Computed values

When monoclinic YHf2Zr3N6 (space group C2/m) is calculated with r2SCAN+D3(BJ), the density of states within about 0.4 eV of the Fermi level is 0.289 states/eV per atom.
We ran DFT (r2SCAN) on In3N2As (space group P3m1) and found that its lattice constant a is 3.744 Å and its lattice constant c is 9.528 Å.
We ran hybrid DFT (HSE06) on La6IrRhO14 (space group C2/m) (remark: doubtful) and found that its formation energy is -2.7 eV per atom.
When Zr6RuSi2 (space group P-62m) is calculated with DFT (LDA), the formation energy is -0.6 eV per atom.
We ran HSE12s on a neutral rhodium-on-ruthenium antisite (next to 5 Rh and 7 Ru) in hexagonal Ru4Rh3 (space group P63/m) (28-atom supercell) and found that its density of states within about 0.4 eV of the Fermi level is 0.861 states/eV per atom.
When hafnium-site zirconium in hexagonal HfCuSn (space group P63mc) (on 1 of 12 sublattice sites) is calculated with DFT (r2SCAN), the density of states within about 0.4 eV of the Fermi level is 0.343 states/eV per atom.
We ran hybrid DFT (HSE06) on a neutral cobalt vacancy in tetragonal Ru2CoNiAl4 (space group P4/mmm) (32-site supercell, all Δμ = 0 relative to the elemental phases) (remark: doubtful: it includes the strain energy of another functional's geometry) and found that its formation energy is 2.0 eV.
When monoclinic GeSbTe3 (space group P21/m) is calculated with SOGGA (remark: doubtful), the density of states within about 0.2 eV of the Fermi level is 0.559 states/eV per atom.
When monoclinic Mg2Au3Ag2Hg2 (space group Cm) is calculated with DFT (r2SCAN), the density of states within about 0.4 eV of the Fermi level is 0.252 states/eV per atom.
When the (110) face of orthorhombic Zr3Ni (space group Cmcm) (t_film = 12.3 Å) is calculated with DFT (PBEsol), the surface energy is 2.0 J/m².
We ran HSEsol on the (100) surface of BaAg2GaGe (space group P4/nmm) (4.5 Å film) (remark: doubtful) and found that its density of states within about 0.2 eV of the Fermi level is 0.293 states/eV per atom.
When orthorhombic Y6Bi2SbO6 (space group Fmmm) is calculated with DFT (r2SCAN), the volume is 20 Å³ per atom.